Calculated properties

Crystal, Case, Method, Remark, Vibrational wavenumber of N in the frozen host (lowest of its three modes) [cm-1], Second lowest of the three N normal-mode frequencies in a rigid host [cm-1], Frequency ν of the stiffest of the three localized N modes with the host held fixed [cm-1]
atomic N on the Si-terminated hexagonal MoSi2(10-11) surface, "the most weakly bound atom of an adsorbed layer of 5.6 N atoms/nm² (4 per cell), with the others left on the surface, most stable site", rev-vdW-DF2, "the layer reconstructs the surface, and other reconstructions may be lower; metastable, as a structure with another adatom moved lies lower", 404, 484, 603
subsurface interstitial N under the ferromagnetic Ni(111) surface, "the most weakly bound atom of an adsorbed layer of 4.2 N atoms/nm² (2 per cell), with the others left on the surface, most stable site up to 2.15 Å deep", rev-vdW-DF2, -, 539, 557, 575